Calculated properties

compound	symmetry	case	theory	remark	result
antiperovskite Sc3InN	No. 221	oxygen at the nitrogen position (ON), on 1 of 8 sublattice sites	DFT-r2SCAN	-	near-Fermi-level density of states (DOS, window half-width ≈ 0.4 eV) 0.493 states/eV per atom
Sr3RhIn3Sn2	P31m	neutral Sr vacancy, 27-atom cell	r2SCAN+SOC	doubtful: the average over energy may be far from the value at the Fermi level itself, and can even change the other way	near-Fermi-level density of states (DOS, window half-width ≈ 0.4 eV) 0.543 states/eV per atom
L12 FePd3	-	scandium at the iron position (ScFe), on 1 of 8 sublattice sites	DFT-HSE06	-	near-Fermi-level density of states (DOS, window half-width ≈ 0.4 eV) 0.393 states/eV per atom; spin polarisation near the Fermi level -28.97 %; net spin magnetic moment per cell 32.11 μ_B; maximum atom-resolved spin moment 3.843 μ_B
GaAl2N2As	No. 156	neutral nitrogen on the arsenic site (NAs) (site 2 of 2), calculated in a cell of 48 atoms	SCAN	-	near-Fermi-level density of states (DOS, window half-width ≈ 0.4 eV) 0.075 states/eV per atom